Simulation summary

According to DFT (PBEsol), randomly located boron interstitial defects (B_i) in cubic tantalum in Im-3m (3.0 per 100 lattice sites) has a mass density of 16.9 g cm⁻³ and a (V − V_perfect)/V_perfect at equal number of lattice sites (uncertainty ≥ 0.5 pp) of 1.7 %.
According to DFT (PBEsol), randomly distributed substitutional Al on Li sites in cubic Al3Li in Pm-3m (5.8 per 100 lattice sites, or 23% of the Li sites) has a mass density of 2.38 g cm⁻³ and a (V − V_perfect)/V_perfect at equal number of lattice sites (uncertainty ≥ 0.5 pp) of 1.0 %.